DFT results

Formula	Symmetry	System	Theory	Result
C4 W4 Y1	I4/m, #87	(100) face	r2SCAN meta-GGA	surface energy γ 2.3 J m-2
Be3 Mg1 Se4	P4̄m2, #115	-	HSE06 hybrid DFT	mean atomic volume 19 A^3/atom
Li3 O4 Ta1	I4̄3m, #217	temperature: 300	Boltzmann equation in PET-MAD, on a structure that the potential relaxed and DFT didn't	direction-averaged lattice thermal conductivity at 300 K from the phonon BTE with a machine-learning interatomic potential 4.06 W/(m K); lattice thermal conductivity along the most conductive direction at 300 K from the Boltzmann transport equation with a machine-learned potential 4.06 W/(m K); lowest principal lattice thermal conductivity (LTC) at 300 K from a phonon BTE calculation with a machine learning potential (MLP) 4.06 W/(m K); max-to-min anisotropy ratio of the phonon thermal conductivity at 300 K from BTE calculations with a machine-learned force field 1.00; directionally averaged lattice thermal conductivity κL of the isotopically pure crystal at 300 K from the phonon BTE with an ML potential 4.07 W/(m K); average fractional linewidth Γ/ω at T = 300 K from the phonon BTE with an ML potential 3.14 %
PdCu3Zn2	P4/mmm	-	r2SCAN meta-GGA	mean atomic volume 13 A^3/atom